First-principles data

Crystal  Symmetry  System  Functional  Remark  Result
Ag5Ge2O6  P-31m, #162  -  HSE12s  -  density of states within about 0.4 eV of the Fermi level 0.126 states/eV per atom
Mn3Co2Pt3Ni4  P4mm  Ag substituting for Ni (next to 4 Mn, 4 Ni and 4 Pt), 12.5% Ag  DFT-r2SCAN  -  density of states within about 0.4 eV of the Fermi level 0.612 states/eV per atom; spin polarisation near the Fermi level -39.45 %; net spin moment of the cell 36.58 μB; largest spin moment on one atom 3.967 μB
ZrTa2MoS8  Pmm2  -  SCAN+rVV10  doubtful  volume 20 Å³ per atom
Zr3HfSeTe7  Pm, #6  -  DFT (LDA)  -  density of states within about 0.4 eV of the Fermi level 0.305 states/eV per atom